{"formula": "zirconium molybdenum oxide ZrMo2O8", "case": "2D sheet", "xc": "PBEsol", "E_vac − E_CBM [eV]": 5.6}